Simulation summary

Q: What does r²SCAN give for Cu1 Rh2 Sb1 [I4/mmm]?
A: The bulk modulus K is 201 GPa.

Task: estimate the r²SCAN result for Al6 La2 Pd1 Si4 [R-3m].
Answer: bulk modulus K 85 GPa